At the HSE06-D3(BJ)//r2SCAN+rVV10 level, the etch step (*N)2(*NH)Si(OH) + HF(g) + HF(g) → (*N)2SiF(OH)···*NH2 + HF(g) (HF adding across the Si-N back bond (to *NH), with a second HF as the proton's relay) on β-Si3N4(0001) with 6.0 OH and 6.0 NH per nm² (1.50 nm² cell) (remark: r2SCAN+rVV10 missed its lab check on barriers; a higher saddle may lie on the way; the surface is metastable, as it has a lower form) shows a barrier height ΔE‡ above the adsorbed pre-reaction complex of 0.99 eV, an E(TS) − E(separated reactants) of -0.09 eV, a reverse energy barrier ΔE‡ relative to an intermediate of 0.73 eV and a ΔE_overall (maximum of later-state minus earlier-state energy, incl. desorption) of 1.58 eV.

At the transition-state theory on RPBE//r2SCAN+rVV10 level, the reaction CH3(g) + H* → CH4(g) (abstraction by a radical) at a surface Si atom at a step's edge on hydrogen-covered (000-1) face of 4H-SiC with bilayer-high surface steps (surface cell area 2.62 nm²) (remark: r2SCAN+rVV10 missed its lab check on barriers) shows a log10 of the gas-surface reaction rate in s⁻¹ per free site at a reactant gas pressure of 1 Torr and 1100 °C of 3.2, a log10 of the gas-surface reaction rate in s⁻¹ per free site at a reactant gas pressure of 1 Torr and 1350 °C of 3.4 and a log10 of the gas-surface reaction rate in s⁻¹ per free site at a reactant gas pressure of 1 Torr and 1600 °C of 3.6.

According to RPBE on rescaled r2SCAN geometries, H trapped at a vacancy of Sc in Al3Sc (space group Pm-3m) (remark: not checked against measurements) has a log₁₀ c_v for 50% H trapping at 100 °C (c_v in vacancies per host atom) of -3.0, a log₁₀ c_v for 50% H trapping at 400 °C (c_v in vacancies per host atom) of -2.0 and a log₁₀ c_v for 50% H trapping at 800 °C (c_v in vacancies per host atom) of -1.5.

At the PBE0-D3(BJ)//ωB97X-D3(BJ) level, the gas-phase dissociative electron attachment e⁻ + HfF3(OH) → HfF2(OH) + F⁻ (remark: not checked against measurements) shows a thermochemical threshold E_th(0 K) of 3.55 eV.